formula; system; functional; remark; result
CoCp2 adsorbed on bare MgO(100); not dissociated, surface concentration 0.71E14 cm-2; r²SCAN+rVV10; -; "Q_Bader(adsorbate), net -0.03 e; adsorbate-induced shift of the vacuum level -0.23 eV; unsigned net spin moment of the adsorbate by Hirshfeld population analysis 0.97 μB"
isolated Ta adatom on Al(111) under 3% biaxial tensile strain; -; transition-state theory on RPBE; "not checked against measurements; the prefactor is assumed, and may be tenfold off; only a scale, as the barrier is under 3 kT"; "Γ_ex per path for adatom exchange with a surface atom at 250 °C 1.2e+12 s⁻¹; Γ_ex per path for adatom exchange with a surface atom at 400 °C 2.5e+12 s⁻¹"